Computed values

Formula & System & Theory & Remark & Lower bound on log10 of the oxidized W:HfO₂ uptake-rate ratio at 150 °C & Lower bound on log10 of the oxidized W:HfO₂ uptake-rate ratio at 250 °C & Lower bound on log10 of the oxidized W:HfO₂ uptake-rate ratio at 350 °C & log10(rox-W/r_HfO₂) upper bound (150 °C) & log10(rox-W/r_HfO₂) upper bound (250 °C) & log10(rox-W/r_HfO₂) upper bound (350 °C) \\
\hline
amorphous WO3 with 4.1 OH per nm² (a model of tungsten's native oxide) versus amorphous HfO2 with 6.7 OH per nm² & initial uptake of tetrakis(dimethylamido)hafnium after the inhibitor acetylacetone (enol) (100 Pa; a layer with a one-molecule gap in each cell wherever it stays), precursor at 10 Pa & transition-state theory on r2SCAN+rVV10 (no better than guessing on published processes) & this method missed its lab check on sticking probabilities; first steps on ideal surfaces, not a film's selectivity; one patch of a glass that a learned potential made; the limits are for a further step that takes 1 s or no time; this approach missed its lab check on selectivity; uptake on HfO2 is rough; uptake on oxidised W is rough & 7.3 & 7.9 & 8.3 & 18.0 & 17.3 & 16.1 \\